amorphous phase of ZnSnO3, reaction Sn-O + HF → Sn-F + H-O of one molecule with one Sn-O bond, at one 2.05 Å bond picked for a low transition state, with the attacked Sn bonded to 6 O, and the leaving O to 3 Sn at angles of 109° and 144° to the bond, in the product
functional: r2SCAN+rVV10
remark: a learned potential made the glass; other bonds change too; the attacked bond doesn't fully break
Bader atomic charge Q of the attacked tin centre: 2.56 e
net Bader charge on the departing O: -1.31 e
partial charge (Bader) on the molecule's F: -0.80 e
net Bader charge on the transferring H: 0.66 e